Calculated properties

Al-doped tetragonal (P42/nmc) HfO₂ with Al on 12.5% of cation sites and compensating vacancies on 3.12% of O sites, fully relaxed Hf₂₈Al₄O₆₂ supercell, one special quasi-random structure | r²SCAN+rVV10 (remark: the tetragonal cell is distorted, and is tetragonal only on average) | average Born effective charge of Al: 3.11 e | average Born effective charge of Hf: 5.11 e | average Born effective charge of O: -2.51 e
wurtzite-structure AlN with 6.25% cation-site occupancy by zirconium and 2.08% charge-compensating metal-site vacancies, (0001) layer biaxially strained by -2%, one Al₄₄Zr₃N₄₈ quasirandom cell, no configurational averaging | r²SCAN+rVV10 | mean BEC of Al perpendicular to c: 2.56 e | mean transverse (Born) effective charge Z*_T of Al for displacement and polarization along c: 2.71 e | mean BEC of Zr perpendicular to c: 3.75 e | mean transverse (Born) effective charge Z*_T of Zr for displacement and polarization along c: 4.18 e | mean BEC of N perpendicular to c: -2.58 e | mean transverse (Born) effective charge Z*_T of N for displacement and polarization along c: -2.74 e
polar orthorhombic (Pca21) Hf₀.₅Zr₀.₅O₂ with Al on 6.25% of the cation sites and Ta on 6.25% of the cation sites, (001) layer biaxially strained by -2%, one Hf₁₄Zr₁₄Al₂Ta₂O₆₄ quasirandom cell, no configurational averaging | r²SCAN+rVV10 | average Born effective charge of Al: 3.42 e | average Born effective charge of Hf: 5.24 e | average Born effective charge of Zr: 5.32 e | average Born effective charge of Ta: 6.15 e | average Born effective charge of O: -2.61 e
wurtzite AlN with In on 4.17% of the cation sites and La on 4.17% of the cation sites, stress-free, one quasi-random Al44In2La2N48 cell | r²SCAN+rVV10 | mean BEC of Al perpendicular to c: 2.56 e | mean transverse (Born) effective charge Z*_T of Al for displacement and polarization along c: 2.71 e | mean BEC of In perpendicular to c: 2.66 e | mean transverse (Born) effective charge Z*_T of In for displacement and polarization along c: 2.71 e | mean BEC of La perpendicular to c: 3.77 e | mean transverse (Born) effective charge Z*_T of La for displacement and polarization along c: 3.87 e